formula	symmetry	system	theory	strain-induced change in total energy [meV per atom]	average in-plane stress (σxx + σyy)/2 (tensile > 0) [GPa]
Al₃AsP₂	P3m1	+0.8% equibiaxial strain in (0001)	GFN1-xTB (tight binding)	1.229	1.119